First-principles data

crystal, space group, system, theory, remark, substitution energy [eV]
Ga3AlN2P2, Amm2, "Pb substituting for Al, 1 in 4", hybrid DFT (HSE06), doubtful: it includes the strain energy of another functional's geometry, 3.69
rhombohedral Ba2BiO6Ta, -, "substitutional Ir on the Bi site, 1 out of 4", DFT (r2SCAN), -, 2.06
Y2Pd6P3, P31m, "Ta substituting for Y, 1 in 6", PET-OMAD-S (machine-learned potential), -, 3.44
Rb2IrO2F4, C2/m, "Se substituting for O, 1 in 8", DFT (r2SCAN), -, 2.35
cotunnite HfO2, Pnma, "Cu substituting for Hf, 1 in 16", MACE-MPA-0 (machine-learned potential), -, 11.22
PtIn2, Fm-3m, "Pb substituting for In, 1 in 16", hybrid DFT (HSE06), -, 0.65
Zn8S5Se3, "Pmm2, No. 25", "Al_{Zn} (site 4 of 5), 1 in 16", DFT (r2SCAN), -, 1.33
W-Cr-Al compound WCr4Al, "F-43m, No. 216", "Co_{Cr}, 1 in 16", MACE-MPA-0 (machine-learned potential), -, 0.10
V2Mo2Ge3Si5, "Amm2, No. 38", "Mn_{V} (next to 3 Ge and 7 Si), 1 in 6", PET-OMat-S (machine-learned potential), -, 0.41
L10 AuCu, -, "Co_{Cu}, 1 in 16", DFT (LDA), doubtful: it includes the strain energy of another functional's geometry, 1.13
GaAlPSb, "Pm, No. 6", "Ge_{Sb} (site 2 of 2), 1 in 8", r2SCAN+rVV10, doubtful, 0.71
U2RhC2 (uranium rhodium carbide), "I4/mmm, No. 139", "Si_{C}, 1 in 10", MACE-MPA-0 (machine-learned potential), -, 1.75
KF, Pm-3m, "Br substituting for F, 1 in 16", MS2, doubtful: it includes the strain energy of another functional's geometry, 2.75
HgZn5Se3Te3, Cm, "Cl substituting for Te (site 2 of 3), 1 in 9", DFT (PBEsol), doubtful, 0.19
CdP2, Pna21, "Au substituting for Cd, 1 in 8", DFT (r2SCAN), -, 1.03
Ta-V-Al compound TaVAl6, "P4/mmm, No. 123", "Zr_{Ta}, 1 in 4", WC, doubtful: it includes the strain energy of another functional's geometry, -0.54
pyrite-type PdN2, -, "Li_{Pd}, 1 in 16", DFT (PBEsol), doubtful, -1.29
MnIn2GeO6, "R3, No. 146", "Ga_{Mn}, 1 in 4", DFT (PBEsol), -, -0.24
Ba2Ag4InSn3, C222, "Cd substituting for Sn (5-fold site), 1 in 9", DFT (r2SCAN), -, 0.44
zinc-blende ZnSe, F-43m, "Ru substituting for Zn, 1 in 16", DFT (LDA), doubtful: it includes the strain energy of another functional's geometry, 3.87
A15 Ta3Au, -, "As_{Au}, 1 in 8", PET-OMat-S (machine-learned potential), -, -0.61
gamma-Mg2GeO4, -, "Ag_{Mg}, 1 in 16", DFT (r2SCAN), -, 7.18
PdTeI, "P42/mmc, No. 131", "S_{Te}, 1 in 8", WC, doubtful: it includes the strain energy of another functional's geometry, 0.17
TiRh7, Fm-3m, "Zr substituting for Ti, 1 in 4", DFT (LDA), doubtful: it includes the strain energy of another functional's geometry, -0.10
MgCd2Zn4S7 (magnesium cadmium zinc sulfide), "Cm, No. 8", "As_{S} (site 6 of 7), 1 in 14", DFT (LDA), doubtful: it includes the strain energy of another functional's geometry, 2.90
Zr-Pd-Cu-Al compound Zr3PdCu2Al3, "P-62m, No. 189", "Ag_{Cu}, 1 in 12", hybrid DFT (HSE06), -, 0.62
Ti-Ir compound TiIr3, "P63/mmc, No. 194", "Mo_{Ti}, 1 in 6", DFT (r2SCAN), -, 0.98
La3Te2S, "P-3m1, No. 164", "P_{Te}, 1 in 8", DFT (PBEsol), -, -0.16
ordered Cs1.5Rb0.5CuAs, "Pm, #6", "K dopant on a Rb site, 1 out of 4", MACE-MPA-0 (machine-learned potential), -, -0.02
B3Si, Imma, "Br substituting for B (site 4 of 4), 1 in 48", DFT (LDA), doubtful: it includes the strain energy of another functional's geometry, 6.32
1T-PdSe2, P-3m1, "Sn substituting for Pd, 1 in 9", r2SCAN+rVV10, -, 0.01
tetragonal YSi2, -, "Ti_{Y}, 1 in 10", r2SCAN-L, doubtful: it includes the strain energy of another functional's geometry, 1.95